According to r²SCAN, Au₂Ca₅Pb₄ [Pbam] has a B_0 of 44 GPa. According to r²SCAN, Al₂Cu₂Fe [I4/mmm] has a B_0 of 133 GPa. At the r²SCAN level, CN₂OZn₂ [P4̄m2] shows a B_0 of 112 GPa. At the r²SCAN level, AlInS₄Si [I222] shows a B_0 of 21 GPa.